First-principles data

Ge2H2Cl4 in P21/c, monoclinic, with the lattice vectors of Si2H2Cl4 by r²SCAN+D3(BJ) -> theoretical bandgap energy 4.5 eV
Yb2O2Se in P-3m1, trigonal, under an applied pressure of 3 GPa by GGA-PBEsol -> C13 90.63 GPa, C33 244.9 GPa, C44 93.43 GPa, polycrystalline Poisson's ratio ν (Hill average) 0.271, longitudinal acoustic velocity (polycrystalline average) 5.039 km s⁻¹, aggregate shear-wave velocity V_S 2.823 km s⁻¹
VSn2PtS8 in P2/m, monoclinic, uniaxially strained by -1.2% along [100] by rev-vdW-DF2 -> volume per atom 20 Å^3/atom
Li4OBr2 in I4/mmm, tetragonal, biaxial ε_∥ = -1%, (110) plane by HSE06 -> theoretical direct band gap 6.290 eV, directionally averaged hole effective mass (harmonic mean) 1.763 m₀